| Crystal | Case | observed | Functional | Remark | Result |
|---|---|---|---|---|---|
| SrSe (100)/HfS2 (0001) | - | - | r2SCAN+rVV10 with HSE06 band edges | - | valence-band offset (SrSe minus HfS2) 1.43 eV; conduction-band offset (SrSe minus HfS2) 2.52 eV |
| film of LaRu2 (110) on Au2O3 (010) | - | - | r2SCAN+rVV10 with HSE06 band edges | this method failed a lab check: a barrier's change between two metals on one substrate | n-type Schottky barrier height 0.97 eV; p-type Schottky barrier height 1.53 eV |
| orthorhombic BaTiO3 (010)/Bi2MgO6 (110) | - | - | r2SCAN+rVV10 with HSE06 band edges | - | valence-band offset (BaTiO3 minus Bi2MgO6) 0.34 eV; conduction-band offset (BaTiO3 minus Bi2MgO6) 2.79 eV |
| Si (110)/GaP (110) | - | the interface of GaP with Si: conduction band offset 0.1 eV (in size, film, (111) face, MBE-grown Si/GaP(111) heterojunction, C-V profiling); the interface of Si with GaP: valence band offset 0.8 eV (Si's edge is the higher, no intralayer) | r2SCAN+rVV10 with HSE06 band edges | - | valence-band offset (Si minus GaP) 0.35 eV; conduction-band offset (Si minus GaP) -0.74 eV |
| substitutional In on the Si site at the type-A NiSi2/Si(111) interface | areal density 1.95 × 10¹⁴ cm⁻² | - | hybrid DFT (HSE06) | an idealized interface; the same calculation in r2SCAN failed its lab check | energy with respect to the main interfacial site when replacing Si in the silicon interior 0.98 eV; dopant energy on the Si lattice site in the third Si atomic layer from the interface, relative to the primary interface site 0.91 eV; energy with respect to the main interfacial site when replacing silicon in the first atomic layer of NiSi2 0.00 eV; site energy when replacing silicon in the interior of NiSi2, with the main interface site taken as zero -0.04 eV |
| amorphous BeHfO3 on 4H-SiC | - | - | r2SCAN with hybrid band edges | a learned potential made the glass | valence-band offset (4H-SiC minus BeHfO3) 2.231 eV |
| crystalline NbTiC2 on amorphous HfSiO4 | - | - | DFT (r2SCAN) | a learned potential made the glass; this method failed its lab check | effective work function 4.224 eV |
| ZrGe2 (010)/SrTa2O6 (001) junction | - | - | r2SCAN+rVV10 | this method failed a lab check: work of separation | ideal work of separation (W_sep) 1.61 J/m² |
| Ru (0001) bonded to Ca-terminated CaZrO3 (010) | - | - | r2SCAN+rVV10 with HSE06 band edges | - | n-type Schottky barrier height 2.11 eV |
| film of RuO2 (101) on TaVO5 (100) | - | - | r2SCAN+rVV10 with HSE06 band edges | this method failed a lab check: a barrier's change between two metals on one substrate | n-type Schottky barrier height 0.03 eV; p-type Schottky barrier height 3.47 eV |
| CuBr (110)/ZnSnP2 (110) | - | - | r2SCAN+rVV10 | not checked against measurements | valence-band offset (CuBr minus ZnSnP2) 0.47 eV; conduction-band offset (CuBr minus ZnSnP2) 0.05 eV |
| amorphous SiN0.52O1.22/MoSe2 monolayer heterojunction | - | - | r2SCAN with hybrid band edges | a learned potential made the glass; this method failed its lab check | conduction-band offset (SiN0.52O1.22 minus MoSe2) 2.348 eV; valence-band offset (MoSe2 minus SiN0.52O1.22) 2.429 eV |